Simulation summary

Cl impurity at the (10$\bar{1}$2) symmetric tilt boundary with [1$\bar{2}$10] tilt axis in hexagonal close-packed Ru, area per solute atom of 0.69 nm²
functional: DFT-PBEsol
remark: only its sign in r2SCAN was checked against measurements
Rice-Wang change in the work of separation per solute atom (negative if embrittling) (solute at its most stable site on either fracture surface): -5.20 eV

O at the Σ13 symmetric tilt grain boundary of fcc Cu with boundary plane (431) and tilt axis [$\bar{1}$11], area per solute atom of 0.98 nm²
functional: RPBE
remark: only its sign in r2SCAN was checked against measurements
Rice-Wang change in the work of separation per solute atom (negative if embrittling) (solute at its most stable site on either fracture surface): -0.96 eV

Mo Σ5 (001) twist GB (bcc) with Mg, area per solute atom of 0.99 nm²
functional: DFT-PBEsol
remark: only its sign in r2SCAN was checked against measurements
Rice-Wang change in the work of separation per solute atom (negative if embrittling) (solute left where the cleavage finds it): -1.42 eV